First-principles data

When La₄SnBi₂ in I4̄2d is calculated with r2SCAN+rVV10, the rigidity modulus is 27 GPa and the elastic modulus (E) is 69 GPa.

We ran r2SCAN meta-GGA on LaIr₂Ga₃ in P6/mmm and found that its rigidity modulus is 47 GPa and its elastic modulus (E) is 128 GPa.

When Al₂Te₃ (aluminum telluride) in Cc is calculated with r2SCAN+rVV10, the rigidity modulus is 19 GPa and the elastic modulus (E) is 48 GPa.

We ran r2SCAN+rVV10 on Sc4SbTe3 in I4/mmm and found that its rigidity modulus is 37 GPa and its elastic modulus (E) is 94 GPa.

When Cu₁₆Mg₇VO₃₂ in Cm is calculated with r2SCAN+U, the rigidity modulus is 35 GPa and the elastic modulus (E) is 92 GPa.

When Nb3B2 in P4/mbm is calculated with GGA-PBEsol, the rigidity modulus is 179 GPa and the elastic modulus (E) is 434 GPa.

We ran r2SCAN+rVV10 on Mn₃CrSe₆ in R3̄ and found that its rigidity modulus is 28 GPa and its elastic modulus (E) is 71 GPa.

We ran r2SCAN meta-GGA on Ti₂RuAl in P4/mmm and found that its rigidity modulus is 65 GPa and its elastic modulus (E) is 172 GPa.

When CsSrP in Pnma is calculated with r2SCAN meta-GGA, the rigidity modulus is 15 GPa and the elastic modulus (E) is 37 GPa.

When scheelite-type LiBiF₄ is calculated with r2SCAN+rVV10, the rigidity modulus is 26 GPa and the elastic modulus (E) is 71 GPa.

We ran r2SCAN meta-GGA on Sc₄HfN₄ in C2/m and found that its rigidity modulus is 137 GPa and its elastic modulus (E) is 328 GPa.

We ran r2SCAN+rVV10 on Pb₂AsTe₄ in C2/m and found that its rigidity modulus is 7 GPa and its elastic modulus (E) is 20 GPa.

When Ba₅Ag₆ in Cmmm is calculated with r2SCAN meta-GGA, the rigidity modulus is 12 GPa and the elastic modulus (E) is 30 GPa.

When Sr₃Ga₃Ge₂NbO₁₄ in P321 is calculated with r2SCAN meta-GGA, the rigidity modulus is 47 GPa and the elastic modulus (E) is 121 GPa.

When LiTbS₂ in R3̄m is calculated with r2SCAN+rVV10, the rigidity modulus is 33 GPa and the elastic modulus (E) is 82 GPa.

When LiTi₃Rh₄ in R3̄m is calculated with r2SCAN meta-GGA, the rigidity modulus is 45 GPa and the elastic modulus (E) is 124 GPa.